Simulation summary

hexagonal elemental ruthenium (P63/mmc, hexagonal), A-B-A-B sequence of close-packed steps on the (0001)-oriented surface, unreconstructed, one layer high, from the vicinal (01-16) surface with terraces 7.0 Å wide, mean of two alternating steps | DFT-PBEsol | lowering of the step energy by relaxation (per period): 103 meV | number of missing neighbours per period (within 3.15 Å, beyond the terraces'): 2 | step period: 2.69 Å | step height: 2.12 Å
cobalt disilicide, [11-2]-oriented open step edge on the (111) face, fluorite structure, unreconstructed, terrace ending in a whole Si-Co-Si layer, one layer high, from the vicinal (375) surface with terraces 9.4 Å wide, lowest-energy edge termination in PBEsol at midway chemical potentials, whose least coordinated atom is Si with 5 neighbours, with 1 more Si atom per period than the crystal and its terraces would have | DFT-PBEsol | lowering of the step energy by relaxation (per period): 148 meV | number of missing neighbours per period (within 2.76 Å, beyond the terraces'): 4 | step period: 6.51 Å | step height: 3.07 Å
cubic molybdenum (Im-3m, cubic), step edge parallel to [001] between (110) terraces, unreconstructed, one layer high, from the vicinal (210) surface with terraces 6.6 Å wide | DFT-PBEsol | lowering of the step energy by relaxation (per period): 254 meV | number of missing neighbours per period (within 3.25 Å, beyond the terraces'): 2 | step period: 3.13 Å | step height: 2.21 Å